TPSS run on Ga3AlAsBi3 [Pmm2] finished: calculated band gap = 0.00 eV